First-principles data

MACE-MPA-0 (machine-learned potential) gives the neutral O vacancy (site 1 of 4) in SnGeSi2O8 (P2) (24-atom cell, chemical potentials of the pure elements) a formation energy E_f of 4.67 eV.
PET-OMat-S (machine-learned potential) predicts that BaPd2SnSb (P21/m) has a polycrystalline shear modulus in the Voigt-Reuss-Hill approximation of 22.70 GPa, a VRH Young's modulus of 61.16 GPa, a ν (Hill average) of 0.347, a vL (polycrystal) of 3.512 km s⁻¹, an aggregate shear-wave velocity VS of 1.700 km s⁻¹ and a θD from elastic constants of 194.6 K.